Task: estimate the G0W0@ωB97X-D3(BJ)//ωB97X-D3(BJ) result for gaseous CrO2(NEtMe)2 (name: bis(ethylmethylamido)dioxochromium) (remark: not checked against measurements).
Answer: ionization energy of occupied level 25, counted from the highest, degenerate levels grouped 28.0 eV

Q: What does ωB97M-V/SMD//B3LYP-D4 give for Mo-O bond breaking by acid hydrolysis (H3O⁺, aqueous) in the MoO2(OH)-OMoO2OH cluster model of MoO3 (with 3 extra water molecules treated explicitly, 1 mol L⁻¹ etchant, via hydrolysis) (remark: this method missed its lab check; includes the metal's uptake of water; the metal may hold too few waters; forms with a further bridge, which can be much lower, were left out)?
A: The Gibbs free energy of the reactant complex relative to the separated reactants at 25 °C is 16.8 kJ mol⁻¹, the relative Gibbs free energy of the Mo–O cleavage TS at 25 °C (separated reactants = 0) is 48.1 kJ mol⁻¹ and the Gibbs energy ΔG of the post-reactive complex relative to the reactants at infinite separation (25 °C) is 42.2 kJ mol⁻¹.

Q: What does LAK on r²SCAN geometries give for α-Ga2O3 (R-3c) doped with Si on 3.12% of the Ga sites (1.3×10²¹ cm⁻³) (periodic charge-neutral doping, pristine r2SCAN lattice constants, SOC not included) (remark: the same calculation in HSE06 missed its lab check)?
A: The m*_opt ∥ c (undoped host, rigid bands, same n) is 0.455 m_0 and the optical effective mass normal to c of the undoped host at the same electron density in the rigid-band approximation is 0.430 m_0.

Task: estimate the PBE0-D3(BJ) on r²SCAN+rVV10 geometries result for the reaction Si-CH3 + CH3OH → Si-OCH3 + CH4 of one molecule with one Si-CH3 bond in amorphous SiC:H with a hydrogen content of 42 at.% (simulation cell Si40C44H60) (one representative site: d(Si–C) = 1.86 Å, attacked Si neighbors 4 C, leaving C neighbors 3 H + 1 Si, ∠Si–C–X = 107°, 113°, 114° from this bond) (remark: not checked against measurements; the glass is a bond-switching model).
Answer: energy of the molecular precursor state relative to the gas-phase molecule plus the empty glass 0.22 eV